Simulation summary

Formula; Theory; Remark; Result
Bi3Y deposited on amorphous hafnium oxide; DFT (r2SCAN); a learned potential made the glass; "vacuum work function of the electrode cleaved from the insulator 3.42 eV; unrelaxed interfacial separation energy per unit area 1.46 J/m^2"
Ir3Ni deposited on amorphous alumina; DFT (r2SCAN); a learned potential made the glass; "vacuum work function of the electrode cleaved from the insulator 4.91 eV; unrelaxed interfacial separation energy per unit area 1.44 J/m^2"
CaSr deposited on amorphous hafnium oxide; DFT (r2SCAN); a learned potential made the glass; vacuum work function of the electrode cleaved from the insulator 2.67 eV
AlPd deposited on amorphous zirconia; DFT (r2SCAN); a learned potential made the glass; "vacuum work function of the electrode cleaved from the insulator 4.33 eV; unrelaxed interfacial separation energy per unit area 1.82 J/m^2"
MgNi deposited on amorphous hafnium oxide; DFT (r2SCAN); a learned potential made the glass; "vacuum work function of the electrode cleaved from the insulator 3.43 eV; unrelaxed interfacial separation energy per unit area 2.01 J/m^2"
Hf3Sc deposited on amorphous hafnium oxide; DFT (r2SCAN); a learned potential made the glass; "vacuum work function of the electrode cleaved from the insulator 3.27 eV; unrelaxed interfacial separation energy per unit area 3.74 J/m^2"
beryllium deposited on amorphous zirconia; DFT (r2SCAN); a learned potential made the glass; "vacuum work function of the electrode cleaved from the insulator 4.08 eV; unrelaxed interfacial separation energy per unit area 2.97 J/m^2"
Nb3Hf deposited on amorphous alumina; DFT (r2SCAN); a learned potential made the glass; "vacuum work function of the electrode cleaved from the insulator 3.64 eV; unrelaxed interfacial separation energy per unit area 3.24 J/m^2"
Ag3Hf deposited on amorphous zirconia; DFT (r2SCAN); a learned potential made the glass; "vacuum work function of the electrode cleaved from the insulator 3.87 eV; unrelaxed interfacial separation energy per unit area 1.67 J/m^2"
In3Ti on amorphous Al2O3; DFT (r2SCAN); a learned potential made the glass; "vacuum work function of the electrode cleaved from the insulator 4.06 eV; unrelaxed interfacial separation energy per unit area 0.603 J/m^2"
CdMg deposited on amorphous hafnium oxide; DFT (r2SCAN); a learned potential made the glass; "vacuum work function of the electrode cleaved from the insulator 3.49 eV; unrelaxed interfacial separation energy per unit area 1.72 J/m^2"
OsZr deposited on amorphous hafnium oxide; DFT (r2SCAN); a learned potential made the glass; "vacuum work function of the electrode cleaved from the insulator 3.36 eV; unrelaxed interfacial separation energy per unit area 3.56 J/m^2"
SbTi on amorphous Al2O3; DFT (r2SCAN); a learned potential made the glass; "vacuum work function of the electrode cleaved from the insulator 4.08 eV; unrelaxed interfacial separation energy per unit area 0.682 J/m^2"
Bi3Ir on amorphous HfO2; DFT (r2SCAN); a learned potential made the glass; "vacuum work function of the electrode cleaved from the insulator 3.94 eV; unrelaxed interfacial separation energy per unit area 0.184 J/m^2"
Ga3Ni deposited on amorphous hafnium oxide; DFT (r2SCAN); a learned potential made the glass; "vacuum work function of the electrode cleaved from the insulator 4.28 eV; unrelaxed interfacial separation energy per unit area 0.787 J/m^2"
Ba3Co deposited on amorphous hafnium oxide; DFT (r2SCAN); a learned potential made the glass; vacuum work function of the electrode cleaved from the insulator 2.37 eV
RuTi deposited on amorphous alumina; DFT (r2SCAN); a learned potential made the glass; "vacuum work function of the electrode cleaved from the insulator 3.55 eV; unrelaxed interfacial separation energy per unit area 2.98 J/m^2"